monoclinic (P21/c) HfO2 with Al on 12.5% of the cation sites and compensating vacancies on 3.12% of the O sites, clamped to the polar phase's (001) plane at 0% biaxial strain, in its own lowest orientation, one quasi-random Hf28Al4O62 cell by HSE06 on r²SCAN+rVV10 geometries (remark: not checked against measurements) -> calculated band gap (counting any defect levels) 5.55 eV
antipolar orthorhombic (Pbca) ZrO2 where Ge occupies 3.12% of the cation sites and uncompensated vacancies occupy 1.56% of the O sites, stress-free, one quasi-random Zr31GeO63 cell by HSE06 on r²SCAN+rVV10 geometries (remark: not checked against measurements) -> calculated band gap (counting any defect levels) 3.71 eV
tetragonal (P42/nmc) HfO2 with Ba on 3.12% of the cation sites and compensating vacancies on 1.56% of the O sites, clamped to the polar phase's (111) plane at -2% biaxial strain, in its own lowest orientation, one quasi-random Hf31BaO63 cell by HSE06 on r²SCAN+rVV10 geometries (remark: not checked against measurements; the tetragonal cell is distorted, and is tetragonal only on average) -> calculated band gap (counting any defect levels) 5.83 eV
layered hexagonal (held flat) AlN with Sc on 41.7% of the cation sites, with the dopants confined to every second basal plane, stress-free, Al28Sc20N48 cell by r²SCAN+rVV10 (remark: the same calculation in HSE06 missed its lab check) -> calculated band gap (counting any defect levels) 2.36 eV
m-phase HfO2 with P21/c symmetry, clamped to the polar phase's (011) plane at 0% biaxial strain, in its own lowest orientation by PBEsol (remark: not checked against measurements) -> calculated band gap 4.27 eV
HfO2:(Gd,F) in the polar Pca2₁ phase, 3.12% cation-site Gd and 1.56% anion-site F, stress-free, one quasi-random Hf31GdO63F cell, lowest unconstrained path found for polarization reversal in 32 formula units by HSE06 on r²SCAN+rVV10 geometries (remark: 4f levels left out) -> calculated band gap (at the transition state) 6.15 eV
TiO2:Er (α-PbO2 structure, 2 Er_Ti and 1 V_O in the 12-f.u. cell), lowest arrangement found, stress-free, space group P1 by HSE06 on r²SCAN+rVV10 geometries (remark: not checked against measurements; the α-PbO2-type cell is partly reconstructed; the α-PbO2-type cell's phonons weren't tested; 4f levels left out) -> calculated band gap 4.33 eV
Mg-doped wurtzite ZnO with Mg on 33.3% of cation sites, (0001) film at +3% biaxial strain, one quasi-random Zn32Mg16O48 cell, lowest unconstrained path found for polarization reversal in 48 formula units by HSE06 on r²SCAN+rVV10 geometries -> calculated band gap (at the transition state) 3.42 eV
antipolar orthorhombic (Pbca) Hf0.5Zr0.5O2, clamped to the polar phase's (001) plane at -2% biaxial strain, in its own lowest orientation, one quasi-random Hf16Zr16O64 cell by r2SCAN (remark: not checked against measurements) -> calculated band gap 4.46 eV
Gd-doped m-ZrO2 (P21/c), 6.25 cat% Gd, with 1.56% compensating O vacancies, clamped to the polar phase's (001) plane at -2% biaxial strain, in its own lowest orientation, one quasi-random Zr30Gd2O63 cell by HSE06 on r²SCAN+rVV10 geometries (remark: not checked against measurements; 4f levels left out) -> calculated band gap (counting any defect levels) 5.25 eV
tetragonal (P42/nmc) ZrO2 with Ga on 3.12% of the cation sites and F on 1.56% of the anion sites, stress-free, one quasi-random Zr31GaO63F cell by HSE06 (remark: not checked against measurements) -> calculated band gap (counting any defect levels) 5.79 eV
La-doped wurtzite Al0.67Sc0.33N with La on 8.33% of cation sites, (0001) film at +2% biaxial strain, one quasi-random Al28Sc16La4N48 cell by LDA (remark: the same calculation in HSE06 missed its lab check) -> calculated band gap (counting any defect levels) 2.38 eV
orthorhombic Pca2_1 HfO2:Y (6.25% of cation sites) with compensating vacancies on 1.56% and additional uncompensated vacancies on 1.56% of the O sites, stress-free, one quasi-random Hf30Y2O62 cell by PBEsol (remark: not checked against measurements) -> calculated band gap (counting any defect levels) 1.36 eV
monolayer SnSe (SnS type), at -4% biaxial strain, relaxed from a polar start by HSE06 on r²SCAN+rVV10 geometries (remark: not checked against measurements) -> calculated band gap 1.41 eV
the 180° domain wall on (21-30) in wurtzite BeO, an IDB* with a kink every 2½ cells, whose step moves those kinks, at +2% biaxial strain across the polar axis by HSE06 on r²SCAN+rVV10 geometries (remark: not checked against measurements; small changes of the gap are unreliable) -> calculated band gap (of a single domain, on the supercell's k-mesh) 9.21 eV, calculated band gap (with the walls, on the supercell's k-mesh) 9.12 eV, valence band edge relative to a single domain's 0.06 eV, conduction band edge relative to a single domain's -0.02 eV
180° domain wall on the (100) plane in tetragonal PbTiO3, at -1% biaxial strain across the polar axis by r²SCAN+rVV10 (remark: not checked against measurements) -> calculated band gap (of a single domain, on the supercell's k-mesh) 2.06 eV, calculated band gap (with the walls, on the supercell's k-mesh) 2.06 eV, valence band edge relative to a single domain's -0.05 eV, conduction band edge relative to a single domain's -0.05 eV
La,Si-codoped t-Hf0.5Zr0.5O2 (P42/nmc) with 12.5% La and 6.25% Si on the cation sublattice and 3.12% of O sites vacant for charge compensation, stress-free, one quasi-random Hf13Zr13La4Si2O62 cell by HSE06 on r²SCAN+rVV10 geometries (remark: not checked against measurements; the tetragonal cell is distorted, and is tetragonal only on average) -> calculated band gap (counting any defect levels) 5.47 eV
La-doped wurtzite GaN with La on 16.7% of cation sites, (0001) film at 0% biaxial strain, one quasi-random Ga40La8N48 cell, lowest unconstrained path found for polarization reversal in 48 formula units by HSE06 on r²SCAN+rVV10 geometries -> calculated band gap (at the transition state) 2.58 eV
5-layer stack of WSe2 in AbA CaC BcB AbA BaB stacking, sites lettered from the bottom, anions in capitals by HSE06 on r²SCAN+rVV10 geometries (remark: not checked against measurements) -> calculated band gap 1.61 eV
V-doped t-HfO2 (P42/nmc) with 12.5% of cation sites substituted and 3.12% of cation sites vacant for charge compensation, stress-free, one quasi-random Hf27V4O64 cell by LDA (remark: not checked against measurements; the tetragonal cell is distorted, and is tetragonal only on average) -> calculated band gap (counting any defect levels) 1.93 eV
antipolar orthorhombic (Pbca) ZrO2 with Si on 6.25% of the cation sites, with the dopants filling adjacent cation planes in turn, normal to the polar phase's c axis, stress-free, Zr30Si2O64 cell by HSE06 on r²SCAN+rVV10 geometries (remark: not checked against measurements) -> calculated band gap (counting any defect levels) 5.29 eV
antipolar Pbca HfO2 co-doped with 3.12% Sc on the cation sublattice and 1.56% F on the anion sublattice, stress-free, one quasi-random Hf31ScO63F cell by r²SCAN+rVV10 (remark: not checked against measurements) -> calculated band gap (counting any defect levels) 4.86 eV
Ba-substituted perovskite SrTiO3 (4 Ba on Sr sites per 8 formula units), one quasi-random cell, (001) film at +3% biaxial strain, space group Ama2 by DD-PBE0 on r²SCAN+rVV10 geometries (remark: not checked against measurements; for one orientation of the dopants) -> calculated band gap 3.96 eV
zinc blende AlN with Mg on 4.17% of the cation sites and Ti on 4.17% of the cation sites, stress-free, one quasi-random Al44Mg2Ti2N48 cell by HSE06 on r²SCAN+rVV10 geometries (remark: this method missed its lab check) -> calculated band gap (counting any defect levels) 3.35 eV